Computed values

Crystal, Symmetry, System, Method, Remark, Result
Ge (germanium), -, "vacancy adjacent to an As substitutional, at the measured lattice, charge -1, atom: As with 3 Ge at 2.48 Å, part of the defect", r²SCAN ΔSCF, such values missed their lab check; the ground state's spin is unsure; one k-point can split like atoms by about 0.3 eV, "As 3d BE shift referenced to the arsenic-on-germanium defect with charge +1 -1.14 eV; initial-state term of ΔEB(As 3d) (reference: As on the Ge site, defect charge +1) -1.20 eV; final-state contribution to the As 3d core-level shift relative to As on the Ge site in charge state +1 0.06 eV"
CuAu-type InGaAs2, -, "missing In atom adjacent to Sn replacing In, In and Ga in alternate (001) planes (the real alloy is mostly random), charge -2, atom: As with 2 Ga at 2.49 to 2.50 Å and 1 Sn at 2.61 Å, 2.2 Å from the defect", HSE06 ΔSCF on r²SCAN geometries, such values missed their lab check; one k-point can split like atoms by about 0.3 eV, As 3d binding energy shift with respect to the pristine bulk -0.54 eV
GaAs (gallium arsenide), -, "Cd replacing Ga, charge -1, atom: As with 3 Ga at 2.41 Å and 1 Cd at 2.58 Å, 2.6 Å from the defect", HSE06 ΔSCF on r²SCAN geometries, such values missed their lab check; one k-point can split like atoms by about 0.3 eV, As 3d binding energy shift with respect to the pristine bulk -0.61 eV
C, Fd-3m, "As on C's site next to Mg on C's site, charge +1, atom: As with 6 C at 1.86 to 2.32 Å and 1 Mg at 2.21 Å, part of the defect", PBEsol ΔSCF on r²SCAN geometries, such values missed their lab check; one k-point can split like atoms by about 0.3 eV, As 3d BE shift referenced to the arsenic-on-carbon defect with charge +1 -0.89 eV
tetragonal germanium dioxide, -, "As replacing Ge adjacent to As replacing Ge, charge 0, atom: As with 6 O at 1.94 to 2.14 Å, part of the defect", HSE06 ΔSCF on r²SCAN geometries, such values missed their lab check, As 3d BE shift referenced to the arsenic-on-germanium defect with charge +1 -2.47 eV